optB86b-vdW on r2SCAN geometries gives a Cr-for-Mo substitution (CrMo) in molybdenum carbide (Mo$_2$C) in Pbcn a local magnetic moment on Cr of 0.23 μB.